Within RPBE//r2SCAN+rVV10, the etch step (*O)SiCl3 + Cl2(g) → *OCl + SiCl4(g) (Cl2 breaking the last Si-O back bond; once the site has reacted with 2 HCl) on Cl-terminated α-cristobalite SiO2(101) (4.9 Cl nm⁻²) (1.63 nm² supercell) (remark: r2SCAN+rVV10 missed its lab check on barriers; a lower path may exist) is found to have a reaction barrier measured from the adsorbed initial state of 2.63 eV, an E(TS) − E(separated reactants) of 2.75 eV, a reverse barrier height measured from the adsorbed product state of 2.04 eV and an overall energy barrier (largest increase from any state to a subsequent one, including desorption) of 2.75 eV.
Within rev-vdW-DF2//r2SCAN+rVV10, the reaction WCl5 → WCl4* + Cl* (dissociative adsorption) on unpassivated Al(111) surface (surface cell area 1.10 nm²) (remark: r2SCAN+rVV10 missed its lab check on barriers) is found to have an activation energy with respect to the adsorbed reactant of 0.20 eV, an apparent activation energy (TS relative to the separated reactants) of -2.67 eV and an activation energy for the back reaction of 0.57 eV.
The reaction N-W(NtBu)2(NMe2)* + N2H4 → N-W(NtBu)2(NHNH2)* + HNMe2 (co-reactant's ligand exchange; following N-H* + W(NtBu)2(NMe2)2 → N-W(NtBu)2(NMe2)* + HNMe2; the grafted W is bonded to one NH of the surface) on β-Si3N4(0001) functionalized with 6.0 NH2 and 6.0 NH per square nanometer (1.50 nm² surface cell) was studied in RPBE//r2SCAN+rVV10 (remark: r2SCAN+rVV10 missed its lab check on barriers), where its ΔE‡ relative to the adsorbed reactants equals 1.55 eV, its ΔE‡ relative to separated reactants equals 1.57 eV and its Ea,rev (from adsorbed products) equals 0.79 eV.
The reaction NH2N(CH3)2(g) → NH2* + N(CH3)2* (dissociative adsorption; NH2 goes to the N rest atom and N(CH3)2 to the Ga adatom) at an adatom and the nearest rest atom (bare Ga and bare N) on clean (2×2)-reconstructed GaN(000-1) with gallium adatoms (surface cell area 1.05 nm²) was studied in RPBE//r2SCAN+rVV10 (remark: r2SCAN+rVV10 missed its lab check on barriers), where its activation energy with respect to the adsorbed reactant equals 1.37 eV, its apparent activation energy (TS relative to the separated reactants) equals 0.31 eV and its activation energy for the back reaction equals 2.06 eV.
Within r2SCAN+rVV10, the reaction H(g) + CH3* → CH4(g) (abstraction by a radical) at a surface C atom on diamond (110) face with all other surface sites capped by H atoms (H adsorbed on a neighbouring C atom, 1.07 nm² slab cell) (remark: this method missed its lab check on barriers) is found to have an activation energy with respect to the adsorbed reactant of 0.77 eV, an apparent activation energy (TS relative to the separated reactants) of 0.74 eV, an activation energy of the reverse reaction starting from the adsorbed products of 2.87 eV and an overall energy barrier including desorption (largest rise from any state to a later one) of 0.77 eV.
Within HSE06-D3(BJ)//r2SCAN+rVV10, the etch step *TiCl2 + HF(g) → *TiCl2-F + H (on 1 O), where F is shared with Ti (HF splitting its H-F bond) on chlorinated rutile TiO2(110), with 2.6 terminal Cl and 2.6 bridging Cl per nm² (at a site where one Ti atom starts bonded to O at 1.83, O at 1.84, O at 1.96, O at 2.01, Cl at 2.47, Cl at 2.50 Å, 1.15 nm² cell) (remark: not checked against measurements; a higher saddle may lie on the way; includes the strain of a crowded layer; sensitive to the slab's thickness; the saddle covers only a later part of the step) is found to have a reaction barrier with respect to the adsorbed reactant of 1.38 eV and an energy of the transition state relative to the isolated reactants of 0.52 eV.
The etch step (*Ge)2GeH2 → the surface without it + GeH2(g) (GeH2 leaving; once the site has reacted with 1 H2) on Si0.5Ge0.5(100)-(2×1), with one H on each dimer atom (1.22 nm² cell) was studied in rev-vdW-DF2//r2SCAN+rVV10 (remark: r2SCAN+rVV10 missed its lab check on barriers; no saddle was found; one random arrangement of the alloy), where its E_act equals 3.45 eV.
Within r2SCAN+rVV10, the etch step (*Ge)2GeF2 + H2O(g) → (*Ge)GeF2(OH) + *GeH (H2O breaking the Ge-Ge back bond; once the site has reacted with 1 F2) on (2×1) Ge(100) with one fluorine atom chemisorbed on each atom of the surface dimers (1.28 nm² supercell) (remark: this method missed its lab check on barriers) is found to have a reaction barrier measured from the adsorbed initial state of 1.51 eV, an E(TS) − E(separated reactants) of 0.72 eV and an energy barrier for the reverse reaction of 0.65 eV.
Within rev-vdW-DF2//r2SCAN+rVV10, the etch step (*Si)2(*SiH)Si• + BCl3(g) → (*Si)2(*SiH)SiCl + BCl2(g) (the dangling bond taking Cl from BCl3) on (2×1) Si(100) with one hydrogen atom chemisorbed on each atom of the surface dimers (1.18 nm² supercell) (remark: r2SCAN+rVV10 missed its lab check on barriers; semilocal DFT tends to lower or remove radicals' barriers) is found to have a reaction barrier measured from the adsorbed initial state of 1.24 eV, an E(TS) − E(separated reactants) of 0.62 eV, a reverse barrier height measured from the adsorbed product state of 0.01 eV and an overall energy barrier (largest increase from any state to a subsequent one, including desorption) of 1.46 eV.
The ligand transfer F* + HCOOH → HCOO* + HF, which hands HCOO to a top Sc atom (originally bonded to 5 F) on 5-coordinated surface site of ScF3 (100) (surface unit cell of 1.62 nm²) was studied in HSE06-D3(BJ)//r2SCAN+rVV10 (remark: r2SCAN+rVV10 missed its lab check on barriers; a lower path may exist), where its reaction barrier with respect to the adsorbed reactant equals 1.86 eV, its energy of the transition state relative to the isolated reactants equals 0.12 eV and its Ea,rev (from the adsorbed products) equals 1.48 eV.
Within HSE06-D3(BJ)//r2SCAN+rVV10, the etch step O3(g) → O (on 1 S) + O2 (near the surface, with no covalent bond to it) (O3 breaking its O-O bond) on MoS2 monolayer (surface unit cell of 1.40 nm²) (remark: not checked against measurements; a spin crossing wasn't calculated; its electronic state is in doubt) is found to have a reaction barrier with respect to the adsorbed reactant of 0.86 eV, an energy barrier for the back reaction of 3.20 eV and a largest cumulative energy rise between any state and a later one on the reaction pathway of 0.86 eV.
Within RPBE//r2SCAN+rVV10, the reaction O-H* + YCp3 → O-Y(C5H5)2* + CpH (first ligand exchange) on hydroxylated α-Al2O3(0001) surface bearing 15.3 bridging OH per nm² (1.37 nm² surface cell) (remark: r2SCAN+rVV10 missed its lab check on barriers) is found to have an E_act from the largest minimum-to-saddle rise of 2.16 eV, a ΔE‡ relative to separated reactants of 2.55 eV, an Ea,rev (from adsorbed products) of 1.79 eV and an overall energy barrier including desorption (largest rise from any state to a subsequent one) of 2.55 eV.
The ligand transfer O* + CCl4 → O-CCl3* + Cl*, which hands Cl to a top W atom (originally bonded to 5 O) on bare monoclinic WO3(001) (1.08 nm² cell) was studied in rev-vdW-DF2//r2SCAN+rVV10 (remark: not checked against measurements; the saddle may be that of another motion), where its reaction barrier with respect to the adsorbed reactant equals 1.18 eV, its energy of the transition state relative to the isolated reactants equals 0.77 eV, its energy barrier for the back reaction equals 1.37 eV and its largest cumulative energy rise between any state and a later one on the reaction pathway equals 1.18 eV.
Within ωB97M-V//r2SCAN+rVV10, the ligand transfer F* + AlCl3 → Cl* + AlFCl2, which hands Cl to a top Hf atom (originally bonded to 5 F and 1 O) on a-HfO2 with 6.7 F/nm² (surface unit cell of 1.19 nm²) (remark: r2SCAN+rVV10 missed its lab check on barriers; a higher saddle may lie on the way; one patch of a glass that a learned potential made; the barrier may be largely the molecule's release from another site; the saddle may be that of another motion; the surface is metastable, as it has a lower form) is found to have a reaction barrier with respect to the adsorbed reactant of 0.57 eV, an energy of the transition state relative to the isolated reactants of -1.73 eV, an Ea,rev (from the adsorbed products) of 0.28 eV and an overall barrier including desorption (largest rise from any state to a later one) of 2.29 eV.
The reaction PH2C(CH3)3(g) → PHC(CH3)3* + H* (dissociative adsorption; PHC(CH3)3 goes to the In atom and H to the Sb atom) at two bonded surface atoms (bare In and bare Sb) on bare InSb(110) (surface cell area 1.80 nm²) was studied in r2SCAN+rVV10 (remark: this method missed its lab check on barriers), where its activation energy with respect to the adsorbed reactant equals 1.61 eV, its apparent activation energy (TS relative to the separated reactants) equals 0.56 eV and its activation energy for the back reaction equals 0.85 eV.
The etch step HF(g) → F (on 2 Ni) + H (on 2 Ni) (HF breaking its H-F bond) on Ni (100) surface, no adsorbates (surface unit cell of 0.96 nm²) was studied in rev-vdW-DF2//r2SCAN+rVV10 (remark: not checked against measurements), where its reaction barrier with respect to the adsorbed reactant equals 0.21 eV, its energy of the transition state relative to the isolated reactants equals 0.14 eV, its energy barrier for the back reaction equals 0.96 eV and its largest cumulative energy rise between any state and a later one on the reaction pathway equals 0.21 eV.